DFT results

r²SCAN+rVV10 run on GeTe₀.₂₅Se₀.₇₅ (Pnma, no. 62), randomly substituted solid solution finished: ΔE_mix = 13.2 meV per atom, mixing enthalpy interaction parameter = 0.141 eV per shared site, volumetric mass density = 5.45 g/cc, volume in excess of the Vegard's law prediction = 2.2 %
DFT-r2SCAN run on Hf₁.₅Ti₁.₅Ni₂₀B₆ (Fm-3m, no. 225), randomly substituted solid solution finished: ΔE_mix = 0.9 meV per atom, mixing enthalpy interaction parameter = 0.035 eV per shared site, volumetric mass density = 9.05 g/cc, volume in excess of the Vegard's law prediction = 0.0 %
DFT-r2SCAN run on Ti₂Al₀.₂₅Ga₀.₇₅C (P6₃/mmc, no. 194), randomly substituted solid solution finished: ΔE_mix = 2.3 meV per atom, mixing enthalpy interaction parameter = 0.049 eV per shared site, volumetric mass density = 5.06 g/cc, volume in excess of the Vegard's law prediction = 0.0 %
r²SCAN+U run on GdFe₀.₂₅Ni₀.₇₅O₃ (Pnma, no. 62), randomly substituted solid solution finished: ΔE_mix = 5.1 meV per atom, mixing enthalpy interaction parameter = 0.135 eV per shared site, net spin moment ms = 1.80 μB per atom, volumetric mass density = 7.91 g/cc, volume in excess of the Vegard's law prediction = 0.3 %
DFT-r2SCAN run on BaTi₀.₇₅Nb₀.₂₅O₃ (Pm-3m, no. 221), randomly substituted solid solution finished: ΔE_mix = -17.2 meV per atom, mixing enthalpy interaction parameter = -0.460 eV per shared site, net spin moment ms = 0.01 μB per atom, volumetric mass density = 6.23 g/cc, volume in excess of the Vegard's law prediction = 0.3 %
DFT-r2SCAN run on Ta₀.₅Cr₀.₅B₂ (P6/mmm, no. 191), randomly substituted solid solution finished: ΔE_mix = -0.8 meV per atom, mixing enthalpy interaction parameter = -0.010 eV per shared site, volumetric mass density = 8.86 g/cc, volume in excess of the Vegard's law prediction = 2.1 %
r²SCAN+U run on Sn₀.₈₇₅V₀.₁₂₅O₂ (Cmmm, no. 65), randomly substituted solid solution (remark: The cell didn't keep the structure that is given, since the atoms of one kind of site moved 0.13 Å together, so its values are those of a distorted form) finished: ΔE_mix = 14.0 meV per atom, mixing enthalpy interaction parameter = 0.384 eV per shared site, net spin moment ms = 0.04 μB per atom, volumetric mass density = 6.65 g/cc, volume in excess of the Vegard's law prediction = 0.4 %
DFT-r2SCAN run on Zr₀.₇₅Al₀.₂₅B₂ (P6/mmm, no. 191), randomly substituted solid solution finished: ΔE_mix = 49.3 meV per atom, mixing enthalpy interaction parameter = 0.788 eV per shared site, volumetric mass density = 5.41 g/cc, volume in excess of the Vegard's law prediction = 1.1 %
DFT-r2SCAN run on SrCr₀.₅Mo₀.₅O₄ (I4₁/a, no. 88), randomly substituted solid solution finished: ΔE_mix = 4.7 meV per atom, mixing enthalpy interaction parameter = 0.113 eV per shared site, volumetric mass density = 4.37 g/cc, volume in excess of the Vegard's law prediction = 0.3 %
DFT-r2SCAN run on ZrTe₀.₀₆₂O₁.₉₃₈ (P2₁/c, no. 14), randomly substituted solid solution (remark: The cell didn't keep the structure that is given, since its atoms moved up to 0.9 Å from their sites, so its values are those of a distorted form) finished: ΔE_mix = 105.7 meV per atom, mixing enthalpy interaction parameter = 5.236 eV per shared site, volumetric mass density = 5.79 g/cc, volume in excess of the Vegard's law prediction = 2.0 %
DFT-r2SCAN run on AuIn₀.₅₂₄Al₁.₄₇₆ (Fm-3m, no. 225), randomly substituted solid solution finished: ΔE_mix = 44.3 meV per atom, mixing enthalpy interaction parameter = 0.343 eV per shared site, volumetric mass density = 8.44 g/cc, volume in excess of the Vegard's law prediction = 0.1 %
DFT-r2SCAN run on BaMo0.75W0.25O4 (I41/a), random alloy finished: ΔE_mix = 0.1 meV per atom, mixing enthalpy interaction parameter = 0.002 eV per shared site, volumetric mass density = 5.27 g/cc, volume in excess of the Vegard's law prediction = 0.0 %
DFT-r2SCAN run on Cu₂Hg₀.₅Mn₀.₅SiS₄ (Pmn2₁, no. 31), randomly substituted solid solution finished: ΔE_mix = 1.6 meV per atom, mixing enthalpy interaction parameter = 0.052 eV per shared site, net spin moment ms = 0.00 μB per atom, volumetric mass density = 4.54 g/cc, volume in excess of the Vegard's law prediction = 0.0 %
DFT-r2SCAN run on Zr₁.₅Ta₁.₅AlC₂ (P6₃/mmc, no. 194), randomly substituted solid solution finished: ΔE_mix = 1.0 meV per atom, mixing enthalpy interaction parameter = 0.008 eV per shared site, volumetric mass density = 8.79 g/cc, volume in excess of the Vegard's law prediction = -0.7 %
DFT-r2SCAN run on Hf₃Ge₁.₅Si₀.₅ (P4/mbm, no. 127), randomly substituted solid solution finished: ΔE_mix = 1.2 meV per atom, mixing enthalpy interaction parameter = 0.016 eV per shared site, volumetric mass density = 11.79 g/cc, volume in excess of the Vegard's law prediction = 0.0 %
r²SCAN+U run on Y₀.₃₇₅Gd₀.₆₂₅VO₃ (Pnma, no. 62), randomly substituted solid solution finished: ΔE_mix = 0.7 meV per atom, mixing enthalpy interaction parameter = 0.015 eV per shared site, net spin moment ms = 0.48 μB per atom, volumetric mass density = 6.69 g/cc, volume in excess of the Vegard's law prediction = 0.0 %